[MACE-MPA-0 (machine-learned potential)] gallium nitride (P6_3/mmc): energy difference ΔE with respect to the wurtzite phase = 555.1 meV/atom
[SevenNet-l3i5+D3(BJ) (machine-learned potential)] rock-salt CdS (Fm-3m): energy difference ΔE with respect to the wurtzite phase = 45.13 meV/atom
[r2SCAN] rock-salt ZnO (Fm-3m) (remark: doubtful: it includes the strain energy of another functional's geometry): energy difference ΔE with respect to the wurtzite phase = 92.33 meV/atom